{"formula": "LaZnSn", "sg": "P63/mmc", "case": "r2SCAN structure", "xc": "LAK", "G/A (ballistic) across (0001) [×10¹⁵ S/m²]": 0.0687, "G/A (ballistic) across (10-10) [×10¹⁵ S/m²]": 0.102, "G/A (ballistic) across (11-20) [×10¹⁵ S/m²]": 0.103, "G/A (ballistic) across (10-11) [×10¹⁵ S/m²]": 0.102}
{"formula": "In", "sg": "I4/mmm", "xc": "r²SCAN (VASP)", "remark": "not checked against measurements", "G/A (ballistic) across (001) [×10¹⁵ S/m²]": 1.07, "G/A (ballistic) across (100) [×10¹⁵ S/m²]": 0.956, "G/A (ballistic) across (110) [×10¹⁵ S/m²]": 1.02, "G/A (ballistic) across (101) [×10¹⁵ S/m²]": 1.01, "G/A (ballistic) across (111) [×10¹⁵ S/m²]": 1.01, "average Sharvin conductance per unit area over all plane orientations [×10¹⁵ S/m²]": 1.01}
{"formula": "CaNiGe2", "sg": "Cmcm", "case": "r2SCAN structure, axes c < a < b", "xc": "r2SCAN", "G/A (ballistic) across (001) [×10¹⁵ S/m²]": 0.655, "G/A (ballistic) across (100) [×10¹⁵ S/m²]": 0.544, "G/A (ballistic) across (010) [×10¹⁵ S/m²]": 0.426, "G/A (ballistic) across (110) [×10¹⁵ S/m²]": 0.545, "G/A (ballistic) across (101) [×10¹⁵ S/m²]": 0.602, "G/A (ballistic) across (011) [×10¹⁵ S/m²]": 0.645}
{"formula": "Ni2In3", "sg": "P-3m1", "xc": "PBEsol", "remark": "not checked against measurements", "G/A (ballistic) across (0001) [×10¹⁵ S/m²]": 0.446, "G/A (ballistic) across (10-10) [×10¹⁵ S/m²]": 0.571, "G/A (ballistic) across (11-20) [×10¹⁵ S/m²]": 0.557, "G/A (ballistic) across (10-11) [×10¹⁵ S/m²]": 0.544, "average Sharvin conductance per unit area over all plane orientations [×10¹⁵ S/m²]": 0.533}
{"formula": "purple plague (AuAl2)", "sg": "Fm-3m", "case": "r2SCAN structure", "xc": "r2SCAN", "G/A (ballistic) across (001) [×10¹⁵ S/m²]": 0.734, "G/A (ballistic) across (110) [×10¹⁵ S/m²]": 0.715, "G/A (ballistic) across (111) [×10¹⁵ S/m²]": 0.757}
{"formula": "Cu2Sb", "sg": "P4/nmm", "xc": "RPBE", "remark": "not checked against measurements", "G/A (ballistic) across (001) [×10¹⁵ S/m²]": 0.598, "G/A (ballistic) across (100) [×10¹⁵ S/m²]": 0.677, "G/A (ballistic) across (110) [×10¹⁵ S/m²]": 0.660, "G/A (ballistic) across (101) [×10¹⁵ S/m²]": 0.647, "G/A (ballistic) across (111) [×10¹⁵ S/m²]": 0.651, "average Sharvin conductance per unit area over all plane orientations [×10¹⁵ S/m²]": 0.647}
{"formula": "CsCl-type CuBe", "case": "r2SCAN structure", "xc": "r2SCAN", "G/A (ballistic) across (001) [×10¹⁵ S/m²]": 1.14, "G/A (ballistic) across (110) [×10¹⁵ S/m²]": 1.16, "G/A (ballistic) across (111) [×10¹⁵ S/m²]": 1.23}
{"formula": "Lu6MoSb2", "sg": "P-62m", "case": "r2SCAN structure", "xc": "PBEsol", "remark": "without dispersion, so weakly bound layers or chains may lie too far apart", "G/A (ballistic) across (0001) [×10¹⁵ S/m²]": 0.0680, "G/A (ballistic) across (10-10) [×10¹⁵ S/m²]": 0.112, "G/A (ballistic) across (11-20) [×10¹⁵ S/m²]": 0.114, "G/A (ballistic) across (10-11) [×10¹⁵ S/m²]": 0.0828}